| formula | system | theory | remark | isotropic ⁶⁹Ga hyperfine coupling [MHz] | principal ⁶⁹Ga hyperfine value (smallest in size) [MHz] | principal ⁶⁹Ga hyperfine value (middle in size) [MHz] | principal ⁶⁹Ga hyperfine value (largest in size) [MHz] |
|---|---|---|---|---|---|---|---|
| glassy Ga$_2$O$_3$ | Ga atom (neighbours O at 1.80, 1.84, 1.87 and 1.88 Å; nearest metal Ga at 3.13 Å; 4.11 Å from the defect) at an O vacancy (charge +1; the missing O was bonded to 3 Ga; nearest metals Ga at 1.6 Å, Ga at 2.8 Å, Ga at 2.9 Å, Ga at 3.2 Å and Ga at 3.3 Å) | HSE06 on r2SCAN geometries | not checked against measurements; a learned potential made the glass; this method's Ga and In couplings were 30 to 70% too small in two measured radicals; the isotropic part lacks core polarization; this form is never the stable one in HSE06 | 122 | 117 | 118 | 130 |
| a-InGaZnO$_4$ (low density, 4.75 g/cc) | Ga atom (neighbours O at 1.82, 1.84, 1.88 and 1.89 Å; nearest metal In at 2.79 Å; 4.7 Å from the defect) at an O vacancy (charge +1; the missing O was bonded to 3 In and 1 Ga; nearest metals In at 2.0 Å, In at 2.3 Å, In at 2.5 Å, Ga at 2.7 Å and Zn at 3.5 Å) | HSE06 on r2SCAN geometries | not checked against measurements; a learned potential made the glass; this method's Ga and In couplings were 30 to 70% too small in two measured radicals; the isotropic part lacks core polarization; this form is never the stable one in HSE06 | 69.8 | 66.4 | 67.2 | 75.7 |
| amorphous Ga-Zn oxide (Ga:Zn = 1:1) | Ga atom (neighbours O at 1.82, 1.88 and 1.89 Å; nearest metal Zn at 3.16 Å; 1.81 Å from the defect) with the most spin in its sphere at an O vacancy (charge +1; the missing O was bonded to 2 Ga and 1 Zn; nearest metals Ga at 1.8 Å, Zn at 2.1 Å, Ga at 2.6 Å, Zn at 3.2 Å and Ga at 3.5 Å) | HSE06 on r2SCAN geometries | not checked against measurements; a learned potential made the glass; this method's Ga and In couplings were 30 to 70% too small in two measured radicals; the isotropic part lacks core polarization; this form is never the stable one in HSE06 | 2322 | 2245 | 2246 | 2476 |
| amorphous Ga-Zn oxide (Ga:Zn = 5:1) | Ga atom (neighbours O at 1.86, 1.87, 1.88 and 1.90 Å; nearest metal Ga at 2.90 Å; 2.06 Å from the defect) at an O vacancy (charge +1; the missing O was bonded to 3 Ga; nearest metals Ga at 1.9 Å, Ga at 2.1 Å, Ga at 2.2 Å, Zn at 2.9 Å and Ga at 3.0 Å) | LAK on r2SCAN geometries | not checked against measurements; a learned potential made the glass; it may ionize in a larger cell; the isotropic part lacks core polarization; this form is never the stable one in HSE06 | 219 | 208 | 211 | 237 |
| amorphous oxide of In and Ga in the atomic ratio 1:5 | Ga atom (neighbours O at 1.80, 1.83, 1.89 and 1.93 Å; nearest metal Ga at 3.06 Å; 4.47 Å from the defect) at interstitial H (charge 0; as H on metal; nearest metals Ga at 2.2 Å, In at 2.8 Å, Ga at 2.8 Å, Ga at 3.0 Å and Ga at 3.1 Å) | r2SCAN | a learned potential made the glass; the structure isn't a minimum in HSE06; this method's Ga and In couplings were 30 to 70% too small in two measured radicals; the isotropic part lacks core polarization; this form is never the stable one in HSE06 | 16.7 | 14.2 | 14.5 | 21.5 |
| amorphous Ga-Zn oxide (Ga:Zn = 2:1) | Ga atom (neighbours O at 1.83, 1.87, 1.89 and 1.96 Å; nearest metal Zn at 2.76 Å; 1.63 Å from the defect) at an O vacancy (charge +1; the missing O was bonded to 3 Ga; nearest metals Ga at 1.6 Å, Ga at 1.8 Å, Ga at 1.9 Å, Ga at 3.3 Å and Zn at 3.5 Å) | LAK on r2SCAN geometries | not checked against measurements; a learned potential made the glass; it may ionize in a larger cell; the isotropic part lacks core polarization; this form is never the stable one in HSE06 | 462 | 439 | 442 | 504 |